DFT results

Compound  Symmetry  Functional  Formation energy referenced to the R3m phases of BiSbTe₃ and BiSbSe₃ [meV atom⁻¹]
Bi₂Sb₂Te₃Se₃  Pm  PBE+D3(BJ)  16.31